Calculations on an O vacancy near the interface of amorphous HfO2 on amorphous InGaZnO4 (5.1 Å into the amorphous InGaZnO4 from interface 1, at a site bonded to 2 Ga + 1 In + 1 Zn) with hybrid DFT (HSE06) (remark: one site in one model; a metastable level; the glass itself may hold the carrier; this method missed its lab check; includes rebonding) yield an ε_vert(+1→0) − E_VBM(a-InGaZnO4) of 3.30 eV, an E_relax after vertical transition (+1 → 0) of 1.08 eV, an ε_vert(0→+1) − E_VBM(a-InGaZnO4) of 1.43 eV, an E_relax after vertical transition (0 → +1) of 0.79 eV and an offset ΔQ of the potential energy minima in the configuration coordinate diagram, +1/0 of 18.7 amu^½ Å.

Calculations on LiTaO3 [R3c] (LiNbO3-type structure, in compression along [10-10], other stresses relaxed) with DFT (r2SCAN) (remark: past the first instability in r2SCAN) yield a length of the most stretched Li–O bond at 18% compressive strain of 2.121 angstrom, a length of the most stretched Li–O bond at 20% compressive strain of 2.189 angstrom, a length of the most stretched Li–O bond at 21% compressive strain of 2.264 angstrom and a length of the most stretched Li–O bond at 21.5% compressive strain of 2.274 angstrom.